With HSE06, we obtain for a regular Si-O bond in the interfacial region of orthorhombic HfO2(100) on amorphous SiO2 (0.6 Å into the amorphous SiO2 from interface 1, total charge 0, reaction: among the atoms of Si-O + H2O, a step that breaks Hf-O, Hf-O and O-H and forms Hf-O and O-H) (remark: one path at one site in one model; not checked against measurements) a reaction energy (final less initial state) of 1.53 eV.
Calculations on a regular aluminum–oxygen bond near the interface of amorphous Al2O3 on monolayer WSe2 (1.8 Å into the amorphous Al2O3 from interface 1, total charge 0, reaction: among the atoms of Al-O + H2, a step that breaks Al-O and H-H and forms Al-H, Al-O and O-H) with HISS (remark: one path at one site in one model; an end point may not be fully relaxed; the path dips below its end; not checked against measurements) yield a reaction energy (final less initial state) of 0.48 eV.
With r2SCAN, we obtain for GeO2/Ge(001) interface with a nearby oxygen vacancy (5.1 Å into the amorphous GeO2 from interface 2, total charge +1, reaction: among the atoms of Ge-H-Ge, a step that breaks Ge-H and forms O-H) (remark: one path at one site in one model; not checked against measurements) a reaction energy (final less initial state) of 0.22 eV.
Calculations on missing O atom near the interface of amorphous La2O3 with amorphous HfO2 (5.4 Å into the amorphous HfO2 from interface 1, total charge +1, reaction: H in the O vacancy → the vacancy + H on a nearby anion) with HSE06 (remark: one path at one site in one model; not checked against measurements) yield a reaction energy (final less initial state) of 2.66 eV.
Calculations on an O vacancy in the near-interface region of SiO2 on polar-face 4H-SiC (3.5 Å into the amorphous SiO2 from interface 1, the Si face, (0001), of 4H-SiC against SiO2, total charge 0, reaction: Si-Si + NH3 → Si-NH2 + H-Si) with r²SCAN+rVV10 (remark: one path at one site in one model; the bonds that change differ from those named; not checked against measurements) yield a reaction energy (final less initial state) of -0.40 eV.
Calculations on a Ga dangling bond with two As and one O back-bond near the Al2O3/Ga-terminated GaAs(001) interface (0.8 Å into the GaAs from interface 1, the upper cation-terminated (001) face of GaAs against Al2O3, total charge 0, reaction: among the atoms of Ga• + HF, a step that breaks As-Ga, Al-O and F-H and forms Al-F) with HISS (remark: one path at one site in one model; an end point may not be fully relaxed; not checked against measurements) yield a reaction energy (final less initial state) of -1.10 eV.
With r2SCAN, we obtain for an O vacancy near the SiO2/Si0.75Ge0.25(001) interface, with Si0.75Ge0.25 strained to Si (2.0 Å into the amorphous SiO2 from interface 1, total charge 0, reaction: Si-Si + NH3 → Si-NH2 + H-Si) (remark: one path at one site in one model; an end point may not be fully relaxed; may include a change elsewhere in the stack; the path dips below its end; not checked against measurements) a reaction energy (final less initial state) of -0.15 eV.
With r2SCAN, we obtain for a normal Hf-O bond in the near-interface region of HfO2 on In-terminated InAs(001) (3.2 Å into the amorphous HfO2 from interface 1, the upper cation-terminated (001) face of InAs against HfO2, total charge 0, reaction: among the atoms of Hf-O + H2, a step that breaks In-O, In-O, O-Hf, O-Hf, Hf-O and H-H and forms In-O, In-H, O-Hf, O-H, O-Hf, Hf-O and Hf-O) (remark: one path at one site in one model; not checked against measurements) a reaction energy (final less initial state) of 0.34 eV.
With r2SCAN, we obtain for a dangling bond of Si3≡C• type near the Al2O3/4H-SiC(0001) interface (0.9 Å into the 4H-SiC from interface 2, the C face, (000-1), of 4H-SiC against Al2O3, total charge 0, reaction: C-H → bare C + H on a nearby anion) (remark: one path at one site in one model; the same calculation in HSE06 missed its lab check) a reaction energy (final less initial state) of 3.05 eV.
With r²SCAN+rVV10, we obtain for Si dangling bond (Ge, O, Si back bonds) near the interface in HfO2/SiO2/Si0.75Ge0.25(001) strained to match Si (0.6 Å into the Si0.75Ge0.25 from interface 1, the upper (001) face of Si0.75Ge0.25 against SiO2, total charge 0, reaction: Si-H + H2S → Si-SH + H2) (remark: one path at one site in one model; an end point may not be fully relaxed; the reactants have a lower arrangement; the products have a lower arrangement; not checked against measurements) a reaction energy (final less initial state) of 1.25 eV.
With HSE06, we obtain for missing O atom near the interface of amorphous Y2O3 with amorphous SiO2 (1.3 Å into the amorphous Y2O3 from interface 1, total charge 0, reaction: among the atoms of the O vacancy + H2, a step that breaks Y-O, Y-H, Y-O and Y-H and forms Y-H, Y-O, Y-H and Y-H) (remark: one path at one site in one model; an end point may not be fully relaxed; the path dips below its end; not checked against measurements) a reaction energy (final less initial state) of 0.12 eV.